Simulation summary

r2SCAN+U gives LuWO4 (P2/c, No. 13) a principal EFG component Vzz at the Lu site of -10.3 ×10²¹ V/m², an asymmetry parameter of the electric field gradient at Lu of 0.46, an absolute value of eQV_zz/h at the lutetium nucleus of 869 MHz, a highest ν_NQR(Lu) of 182 MHz, a principal EFG component Vzz at the W site of -12.6 ×10²¹ V/m² and an asymmetry parameter of the electric field gradient at W of 0.38.
r²SCAN predicts that Ca2Cu4Ga3Ge (P-4m2, No. 115) has a bare conduction-electron plasma energy Ep of 5.45 eV, a minimum Drude plasma frequency over polarization directions of 2.71 eV, a lowest-energy plasmon of 13.35 eV, a plasmonic quality factor −ε1/ε2 at 633 nm of 1.2, an absorptance averaged over the solar spectrum in the opaque limit of 28 % and a visible light transmittance of a 10 nm film of 33 %.
r²SCAN gives Zr6ON (R32) a CIE L* of 77, an a* of 1, a CIELAB b* of 0.00 and a chroma C* of 1.
r²SCAN gives EuYSi2O7 (C2) an average partial charge on europium by Bader partitioning of 2.18 e, an average partial charge on yttrium by Bader partitioning of 2.31 e, an average partial charge on silicon by Bader partitioning of 3.33 e and an average partial charge on oxygen by Bader partitioning of -1.59 e.
r²SCAN gives Sc4TiN4 (I4/m, No. 87) a density of states at the Fermi level of 0.34 per eV per atom.
r²SCAN predicts that Ca3Ag2Al7 (R-3m, No. 166) has a plasma frequency ωp of 4.72 eV, a vF,rms of 6.82 ×10⁵ m/s, an interconnect figure of merit ρλ of 16.1 ×10⁻¹⁶ Ω m², a minimum unscreened plasma frequency of 3.45 eV, a maximum Drude plasma frequency of 5.24 eV and a ρλ along the most favorable axis of 13.5 ×10⁻¹⁶ Ω m².
r²SCAN predicts that Sc2Ir3Al (P63/mmc, No. 194) has an imaginary part of the interband dielectric function at 3 eV of 19 and an imaginary part of the interband dielectric function at 5 eV of 7.7.
r²SCAN gives La2Pd4AgGe3 (P-4m2, No. 115) a R at λ = 450 nm of 42 %, a R at λ = 550 nm of 47 %, a R at λ = 633 nm of 50 % and a R at λ = 650 nm of 51 %.